First-principles data

Q: What does r2SCAN with HSE06 band edges give for platinum on the niobium site (PtNb) in rhombohedral lithium niobate in R3c (remark: a charge may not be stable; the carriers may be the host's own; a further charge may be stable)?
A: The highest stable charge state is 5 e.

Q: What does GGA-PBEsol give for the band of the bend of OH bonded to two Hf (the lower in wavenumber of 2 such; 3 modes per cell) at the reacting site before the step O-H* + O-MoO2Cl* → (O)2MoO2* + HCl (earlier: MoO2Cl2 binds at O-H and loses Cl as HCl) on hydroxylated monoclinic HfO2(001) (bridging OH density 7.6 nm⁻²) (1.1 nm² cell) (remark: not checked against measurements)?
A: The absolute IR intensity A per cell (E-field perpendicular to the surface) is 6.8 km/mol.

Q: What does PBEsol ΔSCF on r2SCAN geometries give for a Zr atom (bonded to 7 O at 2.02 to 2.41 Å; 4.0 Å from the defect's centre; 2.7 Å into the orthorhombic Hf0.5Zr0.5O2 from the electrode's outer plane that the polarization points towards) at Cl on O's site (1.6 Å into the orthorhombic Hf0.5Zr0.5O2 from the electrode's outer plane that the polarization points towards) in a stack of orthorhombic Hf0.5Zr0.5O2 between TiN(111) electrodes (remark: atoms' shifts narrowly missed their lab check; one small model of the interface; includes a wider rearrangement of the stack; atoms move off their sites; the stack's own moments are left out; without the defect, a final state screened by an electron from the metal, up to 1 eV under the poorly screened one; a final state screened by an electron from the metal, up to 1 eV under the poorly screened one)?
A: The Zr 3d core-level shift relative to the same atom in the defect-free structure is -0.03 eV, the ΔE_B^initial(Zr 3d) vs. the same atom without the defect is -0.05 eV and the contribution of final-state screening to the zirconium 3d XPS shift compared with the same atom without the defect is 0.02 eV.

Q: What does r2SCAN-D4//ωB97X-D3(BJ) give for the gas-phase protolysis RhCp(CO)2 + CH3SH → Rh(CH3S)(CO)2 + CpH (remark: the same calculation in ωB97M-V missed its lab check on activation energies; the saddle lies below the separated products; part of the path wasn't followed, so the barrier may be higher)?
A: The enthalpy of activation at 298 K (singlet pathway, from separated reactants) is 42.7 kJ/mol.

Q: What does rev-vdW-DF2 on r2SCAN+rVV10 geometries give for one Cl atom on free-standing pristine monolayer 1H-MoS2 (remark: barely checked against measurements)?
A: The E_b (most stable site, vs. free atom, positive when bound) is 0.99 eV and the formation energy at the deepest site with ½ Cl2 as reference is 0.43 eV.

Task: estimate the harmonic transition-state theory on rev-vdW-DF2 result for the decomposition of adsorbed SiF4 to adsorbed SiF3 and adsorbed F on silicon-terminated Mo3Si(110) with 14.8 preadsorbed silicon atoms per square nanometer (1.35 nm² cell) (remark: this method missed its lab check on clean surfaces' barriers; the layer has a lower arrangement that the search missed).
Answer: log10 k_f(200 °C) in s⁻¹ 0.4, log10 k_f(300 °C) in s⁻¹ 2.3, log10 k_f(400 °C) in s⁻¹ 3.7 and log10 of the reactive sticking coefficient at 300 °C -10.6

Q: What does transition-state theory on r2SCAN+rVV10 with rev-vdW-DF2's prefactor give for a single O adatom on bare β-Mo2N(001) (remark: this method missed its lab check on barriers; the slab's magnetism may be an artefact)?
A: The k_hop per path along the easiest direction (T = 25 °C) is 1.3e+07 s⁻¹, the k_hop per path along the easiest direction (T = 100 °C) is 1.9e+08 s⁻¹, the k_hop per path along the easiest direction (T = 250 °C) is 3.9e+09 s⁻¹ and the k_hop per path along the easiest direction (T = 400 °C) is 2.1e+10 s⁻¹.

Q: What does r2SCAN+rVV10 give for an adsorbed Mo monomer at a type-B step (triangular microfacet) on Pd(111) (remark: this method missed its lab check on barriers; the adatom is metastable, as it's lower once it enters or rearranges the surface; functionals disagree on its spin; the slab's magnetism may be an artefact)?
A: The upper-terrace surface diffusion activation energy, hop mechanism is 0.091 eV, the E_a for hopping along the step foot is 0.438 eV, the interlayer hopping barrier E_a, upper step edge → lower terrace is 0.741 eV, the ES barrier for descent by hopping, E_saddle(step) − E_saddle(terrace) is 0.688 eV, the step-down diffusion barrier via atomic exchange, relative to the upper-edge site is 0.002 eV and the step-edge (Ehrlich–Schwoebel) barrier for interlayer exchange, descent saddle minus terrace saddle is -0.051 eV.

Task: estimate the r2SCAN meta-GGA result for S substituted for Si at the coincidence interface of tetragonal MoSi2(110) and the Ti(0001) surface (one solute atom per 0.71 nm², matched at 4:9 surface cells, rotated by 0.1°, Ti strained by 2.8% and 2.5%) (remark: not checked against measurements; an idealized interface, with no sites tried inside the Ti; a lower structure may exist; a lower, rearranged form isn't counted; the conductor would break within itself first).
Answer: free-surface segregation energy from a substitutional site in bulk MoSi2, solute on the Ti fracture surface (negative if bound) -4.12 eV

Q: What does r2SCAN meta-GGA give for Ir on Ga's site in wurtzite GaN in P63mc (in its lowest form at each charge) (remark: not checked against measurements)?
A: The relaxation volume of the defect with charge +1, electron chemical potential at the VBM is 4.4 Å3, the defect relaxation volume in charge state +1 at E_F = E_CBM is 10.1 Å3, the biaxial strain coefficient of the formation energy ((001) plane, tensile strain positive) in charge state +1, Fermi energy at the valence-band maximum is -162 meV/%, the dE_f/dε for uniaxial stress ∥ [100] (ε > 0 in tension, q = +1, E_F = E_VBM, min. over orientations) is -75 meV/% and the max ∂E_form/∂ε for [100] uniaxial stress, tension positive, maximum taken over orientations, charge state q = +1, ε_F = VBM is -14 meV/%.

Task: estimate the HSE06 (partly with r2SCAN force constants) + T-matrix and Boltzmann transport result for molybdenum on the gallium site (MoGa) in beta-gallium oxide in C2/m (tetrahedral Ga site, charge +1, 2 unpaired electrons, no free-carrier scattering, 1e20 defects/cm³, averaged over directions) (remark: the same calculation in r2SCAN missed its lab check on dopants that give free carriers; the defect's scattering is probably a little low; leaves out scattering by the defect's spin or reorientation).
Answer: κ_ph at 300 K for a 20 nm phonon-boundary scattering length 4.90 W m⁻¹ K⁻¹, κ_ph at 300 K for a 100 nm phonon-boundary scattering length 7.04 W m⁻¹ K⁻¹ and κ_ph at 300 K for a 1000 nm phonon-boundary scattering length 9.67 W m⁻¹ K⁻¹

Task: estimate the TASK result for W on Ga's site with added H near the interface of amorphous Al2O3 on β-Ga2O3(-201) (2.3 Å into the β-Ga2O3 from interface 1) (remark: one site in one model; the passivant doesn't stay bonded at the defect; its depth differs with its charge; not checked against measurements).
Answer: Fermi-level position of the +4/+3 charge-state crossover above the β-Ga2O3 VBM 1.81 eV, Fermi-level position of the +3/+2 charge-state crossover above the β-Ga2O3 VBM 2.54 eV and Fermi-level position of the +2/0 charge-state crossover above the β-Ga2O3 VBM 3.32 eV

Q: What does HSE06 hybrid DFT give for C in place of O close to the boundary between an amorphous Al2O3 film and the underlying bixbyite-structure In2O3(001) (6.2 Å into the bixbyite In2O3 from interface 1) (remark: one site in one model; a metastable level; the defect moves or rebonds away from this site; a nearby site is lower; a lower state of another sort isn't counted; includes a wider rearrangement of the stack; an unsure charge correction; this method missed its lab check)?
A: The +5/+4 ionization level above the VBM of bixbyite In2O3 is 1.76 eV.

Task: estimate the RPBE on r2SCAN+rVV10 geometries result for a short-circuited CoAl(110)/ZrO2(001)/CoAl(110) capacitor with a ferroelectric Pca2_1 film (8 cation planes thick, CsCl-type CoAl strained to fit the film, abrupt single-domain model, polarization counted from cubic fluorite) (remark: the same calculation in r2SCAN+rVV10 missed its lab check; the electrode is strained by up to 6.5%; sensitive to spin; includes any change in the interface's bonding).
Answer: electron barrier change ΔΦ_n upon polarization switching (away from the electrode minus toward it) -1.06 eV

Q: What does r2SCAN on r2SCAN+rVV10 geometries give for the reaction Si-N + H2S → Si-SH + H-N of one molecule with one Si-N bond in amorphous Si2N2O (lowest found in a search over such bonds) (remark: the same calculation in r2SCAN+rVV10 missed its lab check on reaction energies; a learned potential made the glass)?
A: The reaction energy relative to the gas-phase molecule and the pristine glass (negative = exothermic) is -0.36 eV.

Q: What does r2SCAN+rVV10//rev-vdW-DF2 give for the reaction [CH3][N]1[SiH]2[N]([CH3])[C]12[CH3]* → cyclo[C(CH3)(NCH3)N(CH3)SiH]* on Ni/Si-terminated NiSi(010) (axes b < a < c) (remark: the same calculation in rev-vdW-DF2 missed its lab check; a pose with a barely broken bond is lower; it probably has a faster way to split; further bonds break past the saddle)?
A: The energy barrier for the surface reaction from the adsorbed initial state is 0.43 eV.